formula & system & method & remark & result \\
\hline
4H-SiC & (O_C–Mg_Si) defect complex, 4H structure, charge state 0, at the silicon site coordinated by 4 C at 1.88 to 1.89 Å and the carbon site coordinated by 4 Si at 1.88 to 1.90 Å & DFT-r2SCAN & - & average partial charge from Bader analysis of 3 silicon atoms 2.4 Å away from the defect center 2.77 e; average partial charge from Bader analysis of 3 carbon atoms 2.6 Å away from the defect center -2.76 e; average partial charge from Bader analysis of 4 carbon atoms 3.2 Å away from the defect center -2.73 e; average partial charge from Bader analysis of 2 carbon atoms 3.6 Å away from the defect center -2.74 e; average partial charge from Bader analysis of 2 carbon atoms 3.8 Å away from the defect center -2.74 e; Bader charge on a single Si atom at 4.0 Å from the defect centre 2.75 e \\
β-Si3N4(0001) with 6.0 NH2 and 6.0 NH per nm² & Si atom (in I3Si; bonded to 3 I, and to N of the surface) of the adsorbed product of the step N-H* + SiI4 → N-SiI3* + HI, coverage 0.67 per nm² & r2SCAN on r2SCAN+rVV10 geometries & the product may have lower forms & Q_Bader of Si (ground state) 2.32 e; final-state partial charge on Si from Bader analysis, including the charge of the core hole 1.18 e; Bader electrons gained by the adsorbate upon core-hole creation (overestimates the charge transfer) 0.39 \\
clean CoSi2(111) surface with Si–Co–Si trilayer termination & surface Si atom (bonded to 3 Co and Si, and to N of the adsorbate; 0.1 Å above the adsorbate-free surface's top heavy atom) beside intact adsorbed Al(NMe2)3, areal coverage of 0.91 per square nanometer & r2SCAN on r2SCAN+rVV10 geometries & - & Q_Bader of Si (ground state) 0.95 e; final-state partial charge on Si from Bader analysis, including the charge of the core hole 0.08 e \\